compound, space group, system, theory, remark, result
Pr₂Ni₂ON₃, Fmmm, -, HSE06, -, total magnetic moment per atom 0.4 Bohr magnetons per atom
La₃Bi₇, -, "(010) surface slab, ≈13 Å thick, Bi → Sb substitution at the outermost Bi sites", BEEF-vdW, -, density of states within about 0.2 eV of the Fermi energy 0.525 states/eV per atom
MgPd₈ (100) surface, I4/mmm, slab thickness = 8.3 Å, HSE06, -, density of states within about 0.2 eV of the Fermi energy 0.772 states/eV per atom
TiVRuSn, F4̄3m, -, HSE12s, -, total magnetic moment per atom 0.8 Bohr magnetons per atom
CsCr₅S₈, C2/m, "chlorine at the sulfur position (Cl_S) (site 1 of 4), 1/16 substitution", PBEsol, "not the ground state; doubtful: the moment doesn't fit the electron count, so bands are partly filled on this k-mesh", total spin magnetic moment of the cell 29.23 Bohr magnetons; max. atomic spin moment ms 2.719 Bohr magnetons
Ba₂TaAs₃, Cmcm, "neutral copper interstitial (Cuᵢ), 24-atom cell, μi = μi(pure element)", HSE06, doubtful: it includes the strain energy of another functional's geometry, defect formation energy 1.1 eV
BaPd₂GeAs (100) surface, I4/mmm, slab thickness = 8.8 Å, r2SCAN+rVV10, -, vacuum work function 3.7 eV
In2S2Se, C2/c, "(001) surface, 8.9 Å film", HSE06, -, ionization potential 7.0 eV